Ca2AgAuAs2, thin film exposing the (11-20) face, about 9 Å thick by BEEF-vdW → IP 4.3 eV
Cs4RhO4 (I4/m), (100) surface, 12.9 Å film by sX-LDA (remark: not the ground state) → IP 2.5 eV
HfSSe (C2/m), 2D sheet, 3 layers by vdW-DF-cx → IP 5.9 eV
calcium nitride (Ca3N2) (P-3m1), (11-20) surface plane, 11.5 Å film by r2SCAN+rVV10 → IP 3.0 eV